* CH<sub>3</sub>CCHCH_ad → CH<sub>2</sub>CCHCH_ad + H_ad on PtSi (011) (Si-terminated, axes b < a < c): harmonic transition-state theory on rev-vdW-DF2 (remark: this method missed its lab check on barriers) log10 k<sub>fwd</sub> (s⁻¹) at 200 °C 1.9, log10 k<sub>fwd</sub> (s⁻¹) at 300 °C 3.8, log10 k<sub>fwd</sub> (s⁻¹) at 400 °C 5.1, log10 of the reverse reaction rate per site in s⁻¹ at unit coverages and 300 °C 1.9
* cyclo[C(CHCH)CCHCHCH]_ad + O_ad → cyclo[C(CHC)CCHCHCH]_ad + OH_ad on the (211) surface of Rh: harmonic transition-state theory on r2SCAN+rVV10//rev-vdW-DF2 (remark: the same calculation in rev-vdW-DF2 missed its lab check on barriers; the slab's lower magnetic state isn't used) log10 of the forward rate constant in s⁻¹ at 200 °C, per site at unit coverages 3.6, log10 of the forward rate constant in s⁻¹ at 300 °C, per site at unit coverages 5.2, log10 of the forward rate constant in s⁻¹ at 400 °C, per site at unit coverages 6.4, log10 of the reverse reaction rate per site in s⁻¹ at unit coverages and 300 °C 2.7